Computed values

Pt2Sn5 in R-3m, (10-11) surface, 11.7 Å film by DFT-r2SCAN => average nearest-neighbor distance 2.745 Å, geometric slab thickness excluding atomic radii 10.70 Å, shortest nearest-neighbor distance 2.690 Å